{"compound": "N on S's site in free-standing monolayer WS2 (2H) under 2% biaxial tension", "method": "HSE06", "remark": "such values missed their lab check", "transition level above valence band (+1/0) [eV]": -0.08, "transition level below conduction band (+1/0) [eV]": 1.96, "transition level relative to the vacuum level (+1/0) [eV]": -6.11, "transition level above valence band (0/-1) [eV]": 0.94, "transition level below conduction band (0/-1) [eV]": 0.93, "transition level relative to the vacuum level (0/-1) [eV]": -5.08}
{"compound": "Mn_W-V_Se defect pair in a free-standing 2H-WSe2 monolayer", "method": "rev-vdW-DF2", "remark": "its spin or shape changed in this method; such values missed their lab check", "transition level above valence band (-1/-2) [eV]": 2.24, "transition level below conduction band (-1/-2) [eV]": -0.64, "transition level relative to the vacuum level (-1/-2) [eV]": -3.07}
{"compound": "4H-SiC", "space_group": "P63mc", "system": "interstitial Fe, net spin 0 μB at charge +2 and 1 μB at charge +1, in a metastable form at charge +1", "method": "DD-r2SCAN", "remark": "a lower electronic state was found", "transition level above valence band (+2/+1) [eV]": 1.31, "transition level below conduction band (+2/+1) [eV]": 2.19}
{"compound": "monoclinic HfO2", "space_group": "P21/c", "system": "W on Hf's site, in its lowest form at each charge", "method": "HSE06", "remark": "not checked against measurements", "transition level above valence band (+1/0) [eV]": 3.47, "pressure coefficient of the transition level's height above the valence band (+1/0) [meV/GPa]": 11, "pressure coefficient of the transition level's depth below the conduction band (+1/0) [meV/GPa]": -10}
{"compound": "single N-for-O substitution in amorphous-phase Ga2O3", "system": "in place of an O atom that was bonded to four Ga atoms at 1.86, 1.94, 2.05 and 2.08 Å", "method": "r2SCAN", "remark": "a learned potential made the glass; not checked against measurements, and a related check on crystals missed; one site in one model", "transition level above valence band (+1/-1) [eV]": 1.32}
{"compound": "2H-molybdenum disulfide", "space_group": "No. 194", "system": "Ni replacing Mo", "method": "r2SCAN+rVV10 with HSE06 band edges", "remark": "less sure for a partly filled d or f shell; a charge may not be stable; this method missed its lab check", "transition level above valence band (+1/0) [eV]": 0.06, "transition level below conduction band (+1/0) [eV]": 1.42}
{"compound": "β-silicon nitride", "system": "interstitial Ta", "method": "r2SCAN with HSE06 band edges", "remark": "a lower state may be missing; spin-orbit coupling matters here, and is left out; less sure for a partly filled d or f shell; a charge may not be stable; an unsure finite-size correction; the carriers may be the host's own; the host's gap may be too narrow", "transition level above valence band (+4/+3) [eV]": 0.02, "transition level below conduction band (+4/+3) [eV]": 5.75}
{"compound": "quartz (silica)", "space_group": "No. 154", "system": "vacancy–Hf defect pair (v_O–Hf_Si), μ_tot(q = +1) = 1 μB, μ_tot(q = 0) = 0 μB", "method": "HSE06", "remark": "one charge is never the lowest (negative U)", "transition level above valence band (+1/0) [eV]": 2.54, "transition level below conduction band (+1/0) [eV]": 5.29}
{"compound": "interstitial Cd solute atom in hydrogenated amorphous silicon carbonitride SiCN:H (39% H)", "system": "mean over the most stable site of each cell", "method": "DD-PBE0 on r2SCAN geometries", "remark": "not checked against measurements; the glass is a bond-switching model", "transition level above valence band (+2/0) [eV]": 1.83}
{"compound": "indium antimonide-I", "system": "Ge replacing Sb", "method": "HSE06 + a hydrogenic model with r2SCAN's band mass", "remark": "an unsure finite-size correction; spin-orbit coupling matters here, and is left out; this method missed its lab check", "transition level above valence band (0/-1) [eV]": 0.02, "transition level below conduction band (0/-1) [eV]": 0.35, "measured": "InSb (F-43m): defect level above the valence band 0.00925 eV (for Ge, acceptor, activation energy)"}
{"compound": "wurtzite GaN", "space_group": "P63mc", "system": "interstitial H next to interstitial N, in its lowest form at each charge", "method": "r2SCAN", "remark": "not checked against measurements", "transition level above valence band (+1/0) [eV]": 1.20, "pressure coefficient of the transition level's height above the valence band (+1/0) [meV/GPa]": -4, "pressure coefficient of the transition level's depth below the conduction band (+1/0) [meV/GPa]": 40}
{"compound": "H substitutional at the Se site of freestanding single-layer 2H-MoSe2", "method": "r2SCAN+rVV10 with spin–orbit coupling", "remark": "such values missed their lab check", "transition level above valence band (+1/0) [eV]": 0.25, "transition level below conduction band (+1/0) [eV]": 1.21, "transition level relative to the vacuum level (+1/0) [eV]": -5.23, "transition level above valence band (0/-1) [eV]": 1.12, "transition level below conduction band (0/-1) [eV]": 0.35, "transition level relative to the vacuum level (0/-1) [eV]": -4.36}
{"compound": "rock-salt magnesium oxide", "system": "Nb replacing Mg, most stable geometry for each charge state", "method": "DD-r2SCAN", "remark": "not checked against measurements", "transition level above valence band (+2/+1) [eV]": 4.56, "pressure coefficient of the transition level's height above the valence band (+2/+1) [meV/GPa]": -7, "pressure coefficient of the transition level's depth below the conduction band (+2/+1) [meV/GPa]": 72}
{"compound": "Cu2O", "space_group": "Pn-3m", "system": "Mg on Cu's site", "method": "DD-RSH-CAM", "remark": "spin-orbit coupling matters here, and is left out; this method missed its lab check", "transition level above valence band (+1/0) [eV]": 1.66, "transition level below conduction band (+1/0) [eV]": 0.68}
{"compound": "rutile GeO2", "space_group": "P42/mnm", "system": "H on O's site", "method": "HSE06 + a hydrogenic model with r2SCAN's band mass", "remark": "the host's gap may be too narrow; this method missed its lab check", "transition level above valence band (+1/0) [eV]": 3.78, "transition level below conduction band (+1/0) [eV]": 0.02}
{"compound": "indium gallium zinc oxide", "space_group": "No. 160", "system": "Hf replacing In", "method": "HSE06 + a hydrogenic model with r2SCAN's band mass", "remark": "spin-orbit coupling matters here, and is left out; less sure for a partly filled d or f shell; the host's gap may be too narrow; this method missed its lab check", "transition level above valence band (+1/0) [eV]": 3.01, "transition level below conduction band (+1/0) [eV]": 0.03}
{"compound": "Y on Mo's site in free-standing monolayer 2H-MoTe2", "method": "rev-vdW-DF2", "remark": "such values missed their lab check", "transition level above valence band (-1/-2) [eV]": 1.11, "transition level below conduction band (-1/-2) [eV]": 0.00, "transition level relative to the vacuum level (-1/-2) [eV]": -3.97}
{"compound": "rutile tin dioxide", "system": "interstitial N", "method": "G0W0@r2SCAN + r2SCAN relaxation energies", "remark": "a lower state may be missing; an unsure finite-size correction; the host's gap may be too narrow; not converged with the cell's size; not checked against measurements", "transition level above valence band (+3/+2) [eV]": 1.15}
{"compound": "an extra Cu atom in amorphous SiBCN with 8% H", "system": "mean over cells' lowest sites", "method": "r2SCAN", "remark": "not checked against measurements; the glass is a bond-switching model; the guest binds to a flaw of the glass in some cells; a charge between them is left out, as it didn't stay on the guest", "transition level above valence band (+1/-1) [eV]": 0.93}
{"compound": "ZrO2", "space_group": "Pca21", "system": "interstitial Au", "method": "r2SCAN with HSE06 band edges", "remark": "a lower state may be missing; spin-orbit coupling matters here, and is left out; less sure for a partly filled d or f shell; the carriers may be the host's own; the host's gap may be too narrow", "transition level above valence band (+3/+1) [eV]": 1.74, "transition level below conduction band (+3/+1) [eV]": 3.76}
{"compound": "dysprosium oxide", "space_group": "No. 206", "system": "interstitial Ta", "method": "r2SCAN with HSE06 band edges", "remark": "a lower state may be missing; spin-orbit coupling matters here, and is left out; less sure for a partly filled d or f shell; an unsure finite-size correction; a charge may not be stable; the host's gap may be too narrow", "transition level above valence band (+4/+3) [eV]": 3.08, "transition level below conduction band (+4/+3) [eV]": 2.37, "transition level above valence band (+3/+2) [eV]": 3.15, "transition level below conduction band (+3/+2) [eV]": 2.31}
{"compound": "bixbyite In2O3", "space_group": "Ia-3", "system": "Mn on In's site, on the 24d site with 6 O neighbours at a mean 2.19 Å", "method": "r2SCAN with HSE06 band edges", "remark": "less sure for a partly filled d or f shell; the carriers may be the host's own; a charge may not be stable; the host's gap may be too narrow; this method missed its lab check", "transition level above valence band (+2/+1) [eV]": 0.48, "transition level below conduction band (+2/+1) [eV]": 2.12}
{"compound": "CuAu-ordered Ga0.5Al0.5As", "space_group": "No. 115", "system": "Li replacing Al, alloy with an ordered atomic arrangement", "method": "r2SCAN with HSE06 band edges", "transition level above valence band (-1/-2) [eV]": 0.42, "transition level below conduction band (-1/-2) [eV]": 1.43}
{"compound": "ordered Hf0.5Zr0.5O2", "space_group": "No. 7", "system": "Co replacing Hf, net spin moment: 2 μB for charge +1, 3 μB for charge 0, metastable defect configuration for charge 0", "method": "HSE06", "remark": "the same atoms are lower as another defect", "transition level above valence band (+1/0) [eV]": 0.95, "transition level below conduction band (+1/0) [eV]": 4.67}
{"compound": "P substituting for Sn in free-standing monolayer 1T-SnS2", "method": "r2SCAN+rVV10", "remark": "such values missed their lab check", "transition level above valence band (0/-1) [eV]": 1.60, "transition level below conduction band (0/-1) [eV]": 0.36, "transition level relative to the vacuum level (0/-1) [eV]": -5.52}
{"compound": "free-standing 1T-HfSe2 monolayer with one Hf atom replaced by vanadium", "method": "dielectric-dependent range-separated hybrid r2SCAN", "remark": "such values missed their lab check", "transition level above valence band (-1/-2) [eV]": 1.61, "transition level below conduction band (-1/-2) [eV]": 0.44, "transition level relative to the vacuum level (-1/-2) [eV]": -4.88}
{"compound": "wurtzite ZnO", "space_group": "P63mc", "system": "vacancy of O next to a vacancy of Zn, in its lowest form at each charge", "method": "HSE06", "remark": "not checked against measurements", "transition level above valence band (+1/0) [eV]": 0.49, "pressure coefficient of the transition level's height above the valence band (+1/0) [meV/GPa]": -17, "pressure coefficient of the transition level's depth below the conduction band (+1/0) [meV/GPa]": 33}
{"compound": "diamond cubic silicon", "space_group": "No. 227", "system": "Li–Zn defect pair (Li_i–Zn_Si), μ_tot(q = 0) = 1 μB, μ_tot(q = -1) = 0 μB", "method": "HISS", "remark": "this method missed its lab check", "transition level above valence band (0/-1) [eV]": 0.38, "transition level below conduction band (0/-1) [eV]": 1.04}
{"compound": "Sc adatom on a freestanding h-BN monolayer", "method": "r2SCAN+rVV10", "remark": "the electrons may not be bound; such values missed their lab check", "transition level above valence band (0/-1) [eV]": 4.91, "transition level relative to the vacuum level (0/-1) [eV]": -1.13}
{"compound": "α-germanium", "system": "substitutional S atom, μ_tot(q = +1) = 1 μB, μ_tot(q = 0) = 0 μB", "method": "HSE06", "remark": "it has rearranged away from the named sites", "transition level above valence band (+1/0) [eV]": 0.44, "transition level below conduction band (+1/0) [eV]": 0.36, "measured": "Ge (Fd-3m): defect level below the conduction band 0.3 eV (for S, donor (+/0), substitutional)"}
{"compound": "tellurobismuthite (bismuth telluride)", "system": "interstitial Cl", "method": "HSE06", "remark": "a lower state may be missing; spin-orbit coupling matters here, and is left out; this method missed its lab check", "transition level above valence band (+1/-1) [eV]": 0.38, "transition level below conduction band (+1/-1) [eV]": 0.45}
{"compound": "an extra Ru atom in phosphosilicate glass with one P to eight Si", "system": "mean over cells' lowest sites", "method": "DD-PBE0 on r2SCAN geometries", "remark": "not checked against measurements; the glass is a bond-switching model; this method may prefer other sites", "transition level above valence band (0/-1) [eV]": 7.39}